DFT results

Q: What does r2SCAN give for GaAs in F-43m (in compression along [110], other stresses relaxed) (remark: past the first instability in r2SCAN)?
A: The true compressive stress at 16% compression is 26.2 GPa, the true compressive stress at 16.6% compression is 26.5 GPa and the true compressive stress at 18% compression is 25.9 GPa.

Q: What does RPBE give for elemental ruthenium in P63/mmc, #194 (in compression along [10-10], other stresses relaxed) (remark: past the first instability in r2SCAN)?
A: The true compressive stress at 11.5% compression is 60.3 GPa, the true compressive stress at 12% compression is 60.4 GPa and the true compressive stress at 12.5% compression is 59.0 GPa.

Task: estimate the PBEsol result for indium monophosphide in F-43m, #216 (in compression along [100], other stresses relaxed).
Answer: true compressive stress at 0.8% compression 0.45 GPa, true compressive stress at 2% compression 1.09 GPa, true compressive stress at 4% compression 2.05 GPa, true compressive stress at 6% compression 2.89 GPa, true compressive stress at 8% compression 3.63 GPa and true compressive stress at 10% compression 4.24 GPa

Q: What does PBEsol give for TaN in P-6m2 (WC-type structure, in compression along [0001], other stresses relaxed)?
A: The true compressive stress at 0.8% compression is 6.50 GPa, the true compressive stress at 2% compression is 16.8 GPa, the true compressive stress at 4% compression is 35.3 GPa, the true compressive stress at 6% compression is 55.9 GPa, the true compressive stress at 8% compression is 78.6 GPa and the true compressive stress at 10% compression is 103.7 GPa.

Task: estimate the RPBE result for Mo in Im-3m (in compression along [111], other stresses relaxed) (remark: past the first instability in r2SCAN).
Answer: true compressive stress at 24% compression 190.8 GPa, true compressive stress at 26% compression 231.8 GPa, true compressive stress at 28% compression 279.1 GPa and true compressive stress at 30% compression 337.8 GPa

Q: What does RPBE give for elemental silicon in Fd-3m, #227 (in compression along [111], other stresses relaxed)?
A: The true compressive stress at 0.8% compression is 1.40 GPa, the true compressive stress at 2% compression is 3.52 GPa, the true compressive stress at 4% compression is 7.13 GPa, the true compressive stress at 6% compression is 10.8 GPa, the true compressive stress at 8% compression is 14.3 GPa and the true compressive stress at 10% compression is 17.4 GPa.

Task: estimate the r2SCAN result for moly disilicide in I4/mmm, #139 (C11b structure, in compression along [110], other stresses relaxed) (remark: past the first instability in r2SCAN).
Answer: true compressive stress at 16% compression 92.4 GPa, true compressive stress at 18% compression 94.7 GPa, true compressive stress at 19% compression 92.6 GPa and true compressive stress at 20% compression 84.6 GPa

Task: estimate the r2SCAN result for trisilicon tetranitride in P63/m, #176 (β-Si3N4-type structure, in compression along [0001], other stresses relaxed).
Answer: true compressive stress at 0.8% compression 4.34 GPa, true compressive stress at 2% compression 11.2 GPa, true compressive stress at 4% compression 23.7 GPa, true compressive stress at 6% compression 37.3 GPa, true compressive stress at 8% compression 52.6 GPa and true compressive stress at 10% compression 69.3 GPa

Q: What does r2SCAN give for gallium mononitride in P63mc, #186 (wurtzite structure, in compression along [0001], other stresses relaxed)?
A: The true compressive stress at 0.8% compression is 2.84 GPa, the true compressive stress at 2% compression is 7.08 GPa, the true compressive stress at 4% compression is 14.1 GPa, the true compressive stress at 6% compression is 21.0 GPa, the true compressive stress at 8% compression is 26.4 GPa and the true compressive stress at 10% compression is 30.8 GPa.

Task: estimate the RPBE result for aluminum(III) oxide in R-3c, #167 (corundum-type structure, in compression along [0001], other stresses relaxed).
Answer: true compressive stress at 12% compression 50.2 GPa, true compressive stress at 14% compression 58.8 GPa, true compressive stress at 16% compression 67.1 GPa, true compressive stress at 18% compression 75.9 GPa, true compressive stress at 20% compression 84.4 GPa and true compressive stress at 22% compression 93.7 GPa

Q: What does RPBE give for Cu in Fm-3m (in compression along [110], other stresses relaxed)?
A: The true compressive stress at 0.8% compression is 1.09 GPa, the true compressive stress at 2% compression is 3.03 GPa, the true compressive stress at 4% compression is 7.11 GPa and the true compressive stress at 6% compression is 12.4 GPa.

Q: What does RPBE give for aluminium nitride in P63mc, #186 (wurtzite structure, in compression along [10-10], other stresses relaxed)?
A: The true compressive stress at 12% compression is 30.9 GPa, the true compressive stress at 14% compression is 31.8 GPa, the true compressive stress at 15% compression is 31.6 GPa and the true compressive stress at 16% compression is 30.3 GPa.

Task: estimate the PBEsol result for lithium metatantalate in R3c, #161 (LiNbO3-type structure, in compression along [0001], other stresses relaxed) (remark: past the first instability in r2SCAN).
Answer: true compressive stress at 14% compression 31.0 GPa, true compressive stress at 16% compression 35.6 GPa, true compressive stress at 18% compression 39.7 GPa, true compressive stress at 20% compression 43.6 GPa, true compressive stress at 22% compression 47.4 GPa and true compressive stress at 24% compression 50.7 GPa

Q: What does PBEsol give for LiNbO3 in R3c (LiNbO3-type structure, in compression along [2-1-10], other stresses relaxed)?
A: The true compressive stress at 12% compression is 18.8 GPa, the true compressive stress at 14% compression is 19.9 GPa and the true compressive stress at 16% compression is 19.3 GPa.

Q: What does RPBE give for elemental rhodium in Fm-3m, #225 (in compression along [111], other stresses relaxed) (remark: past the first instability in r2SCAN)?
A: The true compressive stress at 12% compression is 61.2 GPa, the true compressive stress at 14% compression is 67.7 GPa, the true compressive stress at 15% compression is 68.2 GPa, the true compressive stress at 16% compression is 68.1 GPa, the true compressive stress at 16.5% compression is 65.9 GPa and the true compressive stress at 17% compression is 62.5 GPa.

Task: estimate the r2SCAN result for silicon(IV) oxide in P3121, #152 (α-quartz structure, in compression along [2-1-10], other stresses relaxed).
Answer: true compressive stress at 0.8% compression 0.62 GPa, true compressive stress at 2% compression 1.58 GPa, true compressive stress at 4% compression 3.25 GPa, true compressive stress at 6% compression 5.04 GPa, true compressive stress at 8% compression 6.97 GPa and true compressive stress at 10% compression 8.81 GPa